r2SCAN+rVV10 run on amorphous SiO2 with an OH coverage of 4.1 nm⁻², etch step (*O)3Si(OH) + HCl(g) + H2O(g) → (*O)3SiCl + H2O(g) + H2O(g) (HCl replacing OH, with H2O as the proton's relay), at a site where one Si atom starts bonded to O at 1.59, O at 1.61, O at 1.64, O at 1.65 Å, 1.45 nm² cell (remark: not checked against measurements; a proton is already shared or passed in the adsorbed state; one patch of a glass that a learned potential made; one site of one small amorphous model; the surface is metastable, as it has a lower form) finished: initial-state coadsorption energy E_coads for both molecules (negative values indicate binding) = -1.20 eV
harmonic transition-state theory on RPBE//rev-vdW-DF2 run on reaction AlH3(N(CH3)3)* → AlH2(N(CH3)3)* + H* on Rh(111) precovered with 1.9 acac per nm², 1.57 nm² cell, acac: acetylacetonate (remark: it may split as it lands; may be too fast, as any rise to the separated fragments isn't counted) finished: log10 of the forward rate coefficient in s⁻¹ at 200 °C = 13.0, log10 of the forward rate coefficient in s⁻¹ at 300 °C = 13.1, log10 of the forward rate coefficient in s⁻¹ at 400 °C = 13.1
ωB97X-D3(BJ) run on the gas-phase oxidative addition Rh(Me-amd)(CO) + CH3CH2I → Rh(Me-amd)(C2H5)I(CO), Me-amd: N,N'-dimethylacetamidinate finished: Hirshfeld charge q_Rh in reactant 1 = 0.21 e, reacting C-I bond distance in reactant 2 = 2.13 Å, Mayer's bond order for the reacting carbon-iodine bond in the second-listed reactant = 1.03, Hirshfeld partial charge on C at the reaction site of the second reactant = -0.08 e
DD-PBE0 on HSE06 geometries run on beta-Ga2O3 (space group #12), Li atom occupying a Ga lattice site adjacent to a Sn atom occupying a Ga lattice site, charge 0, spin 1/2, on the Ga site with 6 O at a mean 2.00 Å and the Ga site with 6 O at a mean 2.00 Å, about C1 symmetry, nucleus: Li with 6 O at 1.97 to 2.16 Å, part of the defect, 2.15 Å from the atom with the most spin finished: contact hyperfine coupling to the lithium-7 nucleus = -1.47 MHz, dipolar HFCC A_dip of ⁷Li (A∥ = A_iso + 2A_dip) = 2.56 MHz, e²qQ/h for ⁷Li = -0.14 MHz, net unpaired spin inside the atomic Voronoi polyhedron = 0.000 electrons
r2SCAN+rVV10 run on tetragonal SrTiO3(001) (SrO termination), clean at the outset, carrying 0.8 adsorbed HF per nm², reaction HF(g) → HF(surface, split or whole), 1.21 nm² cell (remark: not checked against measurements) finished: average reaction energy from zero to this coverage = -2.32 eV
dielectric-dependent r2SCAN hybrid on r2SCAN geometries run on Si (space group #227), interstitial Mo at the perfect 60° dislocation, Burgers vector 1/2⟨110⟩, line along ⟨110⟩, glide plane (111), core structure: glide set, with a 5/7 ring and its core atoms paired along the line, one defect per 15.4 Å of line (remark: the same calculation in r2SCAN missed its lab check) finished: dislocation binding energy of the defect with charge 0, positive if attractive = 0.37 eV
binary-encounter-Bethe (BEB) theory on G0W0 levels//ωB97X-D3(BJ) run on gaseous RhMeCl2, name: dichloro(methyl)rhodium (remark: not checked against measurements; a ground state's spin is unsure) finished: Maxwellian-averaged ionization rate coefficient at an electron temperature of 2 eV = 3.7e-16 m³/s, Maxwellian-averaged ionization rate coefficient at an electron temperature of 3 eV = 3.3e-15 m³/s, Maxwellian-averaged ionization rate coefficient at an electron temperature of 5 eV = 2.2e-14 m³/s, Maxwellian-averaged ionization rate coefficient at an electron temperature of 10 eV = 1.1e-13 m³/s
DD-PBE0 on HSE06 geometries run on wurtzite GaN (space group P63mc), In on Ga's site next to Mn on Ga's site, charge +1, spin 3/2, about C1 symmetry, nucleus: Ga with 4 N at 1.93 to 2.01 Å, 3.18 Å from the atom with the most spin (remark: the isotropic part lacks core polarization) finished: ⁶⁹Ga isotropic hyperfine coupling = 17.7 MHz, ⁶⁹Ga anisotropic hyperfine parameter b (A∥ = a + 2b) = 1.11 MHz
r2SCAN+rVV10//rev-vdW-DF2 run on PH3 adsorbed on RuAl(110) exposing both Al and Ru atoms (remark: the same calculation in rev-vdW-DF2 missed its lab check; some starts fell apart, so it may be short-lived; the slab's lower magnetic state isn't used) finished: adsorption energy ΔE_ads (exothermic negative) = -1.90 eV
PBEsol ΔSCF on r2SCAN geometries run on baddeleyite-type HfO2, Ba atom occupying a Hf lattice site adjacent to a H interstitial defect, charge -3, on the O site with 3 Hf at 2.04 to 2.14 Å, atom: Ba with 7 O at 2.37 to 2.70 Å and 1 H at 2.57 Å, part of the defect (remark: such values missed their lab check, which had only other elements) finished: Ba 3d core-level binding energy shift relative to substitutional Ba on the Hf site in charge state -2 = -0.02 eV
rev-vdW-DF2 run on AlH(CH3) on Al/Cu-terminated η2-CuAl(001) (axis setting b < c < a) (remark: this method missed its lab check) finished: energy of formation from Al(s) and CH4(g) = -0.26 eV
HSE06 hybrid DFT run on diamond (C), substitutional O adjacent to substitutional O, charge +1, spin 1/2, about Cs symmetry, nucleus: C with 4 C at 1.53 to 1.55 Å, 2.33 Å from the atom with the most spin, mean of 2 alike finished: isotropic ¹³C hyperfine coupling constant = 43.6 MHz, b(¹³C) (where A∥ = a + 2b) = 4.35 MHz, net unpaired spin inside the atomic Voronoi polyhedron = 0.039 electrons, atomic s spin population ρs (PAW sphere) = 0.006 electrons, atomic p spin population ρp (PAW sphere) = 0.020 electrons
DD-RSH-CAM run on tetragonal BaTiO3 (space group #99), Ca atom occupying a Ti lattice site (remark: the perfect host is probably unstable at 0 K; a further charge may be stable) finished: max. stable charge state q = 0.00 e, minimum stable charge q_min = -2 e
r2SCAN meta-GGA run on amorphous In-Ga-Zn-O (In:Ga:Zn = 1:4:1), O atom (bonded to 2 In and 1 Ga; 3.32 Å from the defect) at an O vacancy (charge 0; the missing O was bonded to 1 In and 2 Ga; nearest metals In at 1.2 Å, Ga at 1.6 Å, Ga at 3.2 Å, Ga at 3.3 Å and Ga at 3.4 Å) (remark: such values missed their lab check; a learned potential made the glass; includes a lasting rearrangement of the glass) finished: ¹⁷O QCC (C_Q) = 4.73 MHz, quadrupolar asymmetry parameter ηQ = 0.12
ωB97M-V//r2SCAN+rVV10 run on solid CuCl (space group F-43m), etch reaction CuCl(s) + DME(g) → CuCl(DME)(g) (DME = 1,2-dimethoxyethane) (remark: only r2SCAN+rVV10 has a lab check's verdict) finished: net reaction energy per atom removed = 0.87 eV
B2GP-PLYP-D3(BJ)//ωB97X-D3(BJ) run on gas-phase dissociative ionization e⁻ + NiH(iPr-amd) → Ni(iPr-amd)⁺ + H + 2 e⁻, iPr-amd: N,N'-diisopropylacetamidinato (remark: not checked against measurements) finished: Eth (thermochemical, 0 K) = 8.37 eV
RPBE on r2SCAN geometries run on NiSi (space group #62), Rh diffusion via vacancies, starting from Rh on Si's site and a vacancy of Si, whose lowest pair has Rh moved to Ni's site, axes b < a < c (remark: not checked against measurements; may not be converged with the cell's size; the host rearranges differently round the pair and the lone vacancy) finished: solute–vacancy binding energy (positive = attractive) = 0.55 eV
rev-vdW-DF2 run on adsorbate layer of AlCl on Ni2Al3(10-11) with Al termination, 1.21 nm² cell finished: electron work function at a surface coverage of 9.9 nm⁻² = 4.92 eV, average QTAIM (Bader) charge per adsorbate at 9.9 nm⁻² = -0.15 e
r2SCAN meta-GGA run on reduced-density amorphous InGaZnO4 (ρ = 4.75 g cm⁻³), O atom (bonded to 2 Ga and 1 Zn; 3.61 Å from the defect) at an O vacancy with one H 4.3 Å away (charge +1; as H on metal; the missing O was bonded to 2 In and 1 Ga; the metals nearest to the vacant site are Ga at 1.9 Å, In at 2.4 Å, In at 2.9 Å, Zn at 3.3 Å and Zn at 4.0 Å) (remark: not checked against measurements; a learned potential made the glass; without the cell's charged background, about 0.2 eV higher per unit of positive charge; with the core hole its sign may differ) finished: initial-state O 1s core-level binding energy shift relative to the O average in the defect-free film = 0.51 eV, initial-state contribution to the O 1s binding energy shift, referenced to the same atom with no defect present = -0.04 eV
r2SCAN meta-GGA run on Co (space group Fm-3m), Ti-N pair (Ti on Co's site and interstitial N), 108-site supercell, 3.92 Å apart, sharing 1 host neighbour, N beside 6 Co finished: shortest nitrogen-cobalt distance = 1.85 Å
r2SCAN meta-GGA run on 2H-AlN, Hf atom occupying an Al lattice site adjacent to the N self-interstitial, in its lowest form at each charge (remark: not checked against measurements) finished: trace of the relaxation volume tensor for q = -2, EF at the VBM = 17.2 Å^3, relaxation volume in charge state -2 with the Fermi level at the conduction band minimum = 3.7 Å^3, formation energy shift per percent of tensile biaxial (001) strain, q = -2, at EF = EV = -661 meV/%, strain sensitivity of the defect formation energy under [100] uniaxial tensile stress, signed minimum over orientations (q = -2, Fermi level at VBM) = -258 meV/%, formation energy change per unit tensile strain under [100] uniaxial stress, highest value over orientations, q = -2, EF at the valence band maximum = -191 meV/%
ωB97M-V/C-PCM//B3LYP-D4 run on the aqueous cleavage of the Si-O bond of Si(CH3)(OH)2-OSiH3 (a cluster model of a low-k organosilicate) by H3PO4, 2 further explicit waters, etchant at 1 mol/L, associative path (remark: this method missed its lab check; the change with temperature is unreliable) finished: log10 of the Eyring rate constant per bond (s⁻¹) at 80 °C and 1 M etchant = -0.1, log10 of the Eyring rate constant per bond (s⁻¹) at 160 °C and 1 M etchant = 0.6
DFT (PBEsol) run on 3C-SiC (space group F-43m), As on Si's site next to a vacancy of Si, in the lowest form on its migration path (remark: a rival form or path lies close; not checked against measurements) finished: minimum principal component of the elastic dipole tensor for q = 0 (positive = expansive) = -27.3 eV, P2 (q = 0), elastic dipole tensor eigenvalue with P1 ≤ P2 ≤ P3 (positive for expansion) = -4.3 eV, largest eigenvalue of the defect force-dipole tensor at charge 0 (positive when the defect expands the lattice) = 4.4 eV
harmonic transition-state theory on rev-vdW-DF2 run on reaction Ru(C2H5)Cp(CO)2* → Ru(cyclo[CCHCHCHCH])(C2H5)(CO)2* + H* on Ru(10-15) (remark: this method missed its lab check on barriers; an adsorbate's ring lies on the surface, and has nearly left its metal) finished: log10 of the reverse reaction rate per site in s⁻¹ at unit coverages and 300 °C = -5.5